Simulation summary

Calculations on the neutral Li interstitial (Liᵢ) in CuAlTe₂ (copper aluminum ditelluride) (R3m) (relative to the pure elements, supercell of 28 atoms) with RPBE (remark: doubtful: it includes the strain energy of another functional's geometry) yield a formation energy of -0.14 eV. With PBEsol, we obtain for In (I4/mmm) a DOS within ~0.2 eV of E_F of 0.447 states/eV per atom and an average band velocity magnitude at E_F of 15.11 10⁵ m/s.